DFT results

regular Al–O bond near the interface between amorphous InGa3Zn2O8 and amorphous Al2O3 on top of it, 0.8 Å into the amorphous Al2O3 from interface 2, total charge 0, reaction: Al-O + H2 → Al-H + H-O / r²SCAN + transition-state theory with a kT/h prefactor (remark: one path at one site in one model; not checked against measurements) / log₁₀ of the forward reaction rate (s⁻¹) including zero-point energy at 125 °C 9.8 / log₁₀ of the forward reaction rate (s⁻¹) including zero-point energy at 400 °C 11.3